DFT results

Crystal & Symmetry & System & Theory & Remark & Result \\
\hline
titanium silicon carbide & P6₃/mmc, No. 194 & vacancy-mediated migration of Ga, substituting for Si, as a complex with a vacant Si site & r2SCAN & this method missed its lab check & extrinsic diffusion activation energy (fixed vacancy concentration) 0.89 eV \\
deprotonation of [As(C₃H₃O₄)(OH)₂] to [As(C₃H₂O₄)(OH)₂]⁻ and H⁺ in aqueous solution & - & ligand, in any protonation state: malonate & r2SCAN-D4/SMD//B3LYP-D4 with 12 explicit outer waters & the same calculation in ωB97M-V/SMD missed its lab check; the method's mean absolute error on like measurements is 2.6 log units & acidity constant pK_a at 25 °C 0.4 \\
amorphous multicomponent oxide with In, Ga and Zn cations in a mole ratio of 3:1:1 & - & O atom (bonded to 4 In at 2.13 to 2.23 Å), non-defective cell, melt-quench realization 5 & r2SCAN with semicore states & such values missed their lab check; a learned potential made the glass; the sign means little, as η is near 1 & C_Q (e²qQ/h) of ¹⁷O -1.57 MHz \\
amorphous form of In₂O₃ & - & O atom (bonded to 3 In at 2.03 to 2.09 Å), non-defective cell, melt-quench realization 5 & LAK on r2SCAN geometries & such values missed their lab check; a learned potential made the glass & C_Q (e²qQ/h) of ¹⁷O 4.06 MHz \\
(010)-oriented β-Ga₂O₃ with a hydroxylated surface (terminal OH: 5.8 × 10¹⁴ cm⁻², bridging OH: 5.8 × 10¹⁴ cm⁻²) & - & F atom (bonded to Mo; F-Mo 1.86 Å) of intact adsorbed MoF6, adsorbed at an areal density of 0.73/nm² & PBEsol ΔSCF on r2SCAN+rVV10 geometries & its lab check passed, but had no case like this; at best metastable, as a reacted form is lower; a bond of the surface opens; less sure, as electrons probably drifted into a level that the hole pulls down & BE(F 1s) relative to E_vac of the surface prior to adsorption (single-line experimental calibration) 689.93 eV \\
SiO₂/Si(001) (model 3) & - & Si atom (bonded to 1 H at 1.48 Å and 3 Si at 2.32 to 2.33 Å; bonded to the added H; 2.1 Å into the Si from the interface) at a Si vacancy with added 2 H (charge -1; spin moment 1 μB; 3.4 Å into the Si from the interface) in a stack & HSE06 ΔSCF & atoms' shifts narrowly missed their lab check; one small model of the interface; the mean of any spin-split line; the frozen core made Si's shifts 12% too large in test molecules & Si 2p core-level shift relative to the same atom in the defect-free structure -0.41 eV \\
InF3(01-12) & - & ligand transfer F* + AlCl3 → Cl* + AlFCl2, which hands Cl to a top In atom (originally bonded to 6 F), 1.17 nm² cell & rev-vdW-DF2//r2SCAN+rVV10 & not checked against measurements & ΔE of the deepest bound state found vs. the separated reactants -2.87 eV; reaction energy from the most stable bound state found to the separated products 2.28 eV \\
pentatitanium trisilicide & P6₃/mcm, No. 193 & Cᵢ migration, ∥ [001] (fastest axis), P_CH₄ = P_H₂ = 1 bar, dilute behavior assumed, formation of compound phases excluded & RPBE + harmonic transition-state theory on rescaled r2SCAN geometries and vibrations & not checked against measurements; a lower path may have been missed; beyond the dilute limit, so only a formal value & base-10 logarithm of the permeability in atoms per meter per second at 100 °C -6.9; base-10 logarithm of the permeability in atoms per meter per second at 400 °C 8.2; base-10 logarithm of the permeability in atoms per meter per second at 800 °C 15.5 \\
wurtzite aluminum nitride & - & nearest-neighbor Ca(Al)–Hf(Al) pair, charge -1, spin 1/2, about C1 symmetry, nucleus: Hf with 5 N at 2.01 to 2.89 Å, part of the defect and with the most spin & PBEsol on HSE06 geometries & hardly checked against measurements for such a metal; the orbital term is left out, and may be large; the isotropic part lacks core polarization & isotropic hyperfine coupling constant of ¹⁷⁷Hf 125 MHz; ¹⁷⁷Hf anisotropic hyperfine parameter b (A∥ = a + 2b) 17.6 MHz \\
bare W(110) & - & C atom (bonded to 2 H, N and C, and to W of the surface) of intact adsorbed Hf(NEtMe)4, coverage 0.67 per nm² & PBEsol ΔSCF on r2SCAN+rVV10 geometries & not checked against measurements & core-level C 1s binding-energy shift (relative to C bonded to 2 H, N and C in gaseous Hf(NEtMe)4, after adding the adsorbate-free surface's work function) -0.34 eV \\
dissociation of WCl₆* into WCl₅* and Cl* on the Si-terminated (112) surface of tetragonal WSi₂ precovered with 6.4 Cl atoms/nm² & - & periodic surface cell of 1.24 square nanometres & harmonic transition-state theory on r2SCAN+rVV10//rev-vdW-DF2 & the same calculation in rev-vdW-DF2 missed its lab check on clean surfaces' barriers; the layer has a lower arrangement that the search missed; the barrier may be too high, as the path starts above the reactants' lowest state; the surface itself rearranges; the layer rearranges into a higher form than its reference, and a lower one may exist; may include a further rebuilding of the surface; any barrier to entering the layer is left out; may be too fast, as any rise to the separated fragments isn't counted & log10 of the reactive sticking coefficient at 300 °C, neglecting site blocking by the layer -0.1 \\
O/Ru(0001) at a coverage of 1.3 atoms/nm² & - & recoil ejection of O from the surface, O recoil perpendicular to and away from the surface, outermost site, 3 O–Ru surface bonds, cell area 0.76 nm², 0 K & r2SCAN & this method missed its lab check on differences between elements' cohesive energies & rigid dissociation energy for loss of neutral O (no atoms relaxed) 6.18 eV \\